Simulation summary

With transition-state theory on HSE06-D3(BJ)//r2SCAN+rVV10 with a CCSD(T) cluster correction, we obtain for the reaction Si2H6(g) → SiH3* + SiH3* (dissociative adsorption; SiH3 goes to the Si atom and SiH3 to the Ga atom) at the two atoms of one dimer (bare Si and bare Ga) on otherwise H-covered Si(001)-2×1 (2.36 nm² cell) (remark: r2SCAN+rVV10 missed its lab check on barriers) a log10 of the rate of crossing the barrier in s⁻¹ (from the gas at 1 Torr, per free site, 400 °C) of 0.3, a log10 of the rate of crossing the barrier in s⁻¹ (from the gas at 1 Torr, per free site, 600 °C) of 0.8, a log10 of the rate of crossing the barrier in s⁻¹ (from the gas at 1 Torr, per free site, 800 °C) of 1.2, a log10 of the rate of crossing the barrier in s⁻¹ (from the gas at 1 Torr, per free site, 1000 °C) of 1.5, a log10 of the rate constant of crossing the barrier in s⁻¹ (from the adsorbed state, 400 °C) of 7.2 and a log10 of the rate constant of crossing the barrier in s⁻¹ (from the adsorbed state, 600 °C) of 8.4.
With r²SCAN, we obtain for a dangling bond on a Si atom back-bonded to three Si atoms, with O added, near the interface between HfO2 and Si(001) (depth 0.6 Å in the Si, upper (001) face against HfO2, interface 1) (remark: one site in one model; shallow levels aren't counted; a lower structure may be missing; the passivant also bonds to other atoms) a stable charge across the gap of Si of -1 e.
Calculations on SiHI3/t-MoSi2(112) (Si-terminated) with RPBE//rev-vdW-DF2 (remark: the same calculation in rev-vdW-DF2 missed its lab check; a pose with a barely broken bond is lower; some starts fell apart, so it may be short-lived) yield an adsorption energy (negative if bound) of 0.30 eV and a formation energy (against HI(g), SiH4(g) and H2(g)) of -1.50 eV.
With LC-ωPBE-D3(BJ)/SMD//B3LYP-D4, we obtain for the aqueous cleavage of the Ge-O bond of Ge(OH)3-OH by HF2⁻ (3 further explicit waters, etchant at 1 mol/L, associative path) (remark: this method missed its lab check; the change with temperature is unreliable) a log10 of the Eyring rate per bond in s⁻¹ (80 °C, 1 mol/L of etchant) of 6.2.